DFT results

one-shot HSE06 on r2SCAN+rVV10 orbitals and geometries gives a free-standing (110) slab of tetragonal (P42/nmc) HfO₂ with 6 cation layers (indices for (a, b, c) = (3.6, 3.6, 5.2) Å, 2 HF(ads) per 26 Å² on each side) (remark: not checked against measurements; it may have no barrier to the lower form; the bare film was held to its symmetry; only metastable) a ΔE_ads per HF vs. the bare slab (exothermic if negative) of -2.291 eV.
r2SCAN+rVV10 predicts that an isolated slab with 12 metal-atom layers built from bulk ferroelectric Pca21 ZrO₂ in the (011) orientation (c as polar axis, positive polar surface functionalized with OH⁻ and negative one with H⁺, areal density 1 per 38 Å² each) (remark: not checked against measurements; rough, as the bare film leaves this phase) has a H₂O adsorption energy per pair of charges placed on the faces, relative to the clean slab (negative if exothermic) of -1.524 eV.
one-shot HSE06 on r2SCAN+rVV10 orbitals and geometries gives a free-standing (001) film of 6 cation layers cut from polar orthorhombic (Pca21) Hf0.5Zr0.5O2 (polar axis c, Hf and Zr in alternate planes, with 1 × (O replaced by N on the positive face and H⁺ added on the negative face) per 26 Å² cell) (remark: not checked against measurements; rough, as the bare film leaves this phase) a total-energy change from the pristine slab per charge pair introduced at the surfaces, with NH₃ as reactant and H₂O as product (negative = exothermic) of 2.746 eV.